Computed values

Q: What does PET-MAD-S 1.6 (machine-learned potential) give for Sr4Te3 [R-3m, No. 166] (+1% uniaxial strain parallel to [11-20]) (remark: without LO-TO splitting)?
A: The ω_max(Γ) is 162 cm^-1.